Q: What does DFT (r2SCAN) give for tetragonal Fe2MnV4 in I4/mmm?
A: The mass per unit volume is 6.76 g/cm^3, the energy relative to the most stable decomposition products is 21 meV/atom, the cohesive energy per atom is 4.58 eV/atom and the density of states at the Fermi level is 0.65 per eV per atom.

Task: estimate the DFT (r2SCAN) result for Ho2Mn2Fe2Si2BC in C2/m (remark: 4f moments left out).
Answer: maximum local magnetic moment 2.28 μB, magnetization 0.00 T, absolute DOS spin polarization at EF 0.00 % and energy by which FM order is favored over the best competing order -35 meV per magnetic atom